Calculated properties

F6PtTl2 (space group P-3m1) | r2SCAN | ρ: 8.13 g/cm^3 | cohesive energy (E_coh): 3.54 eV/atom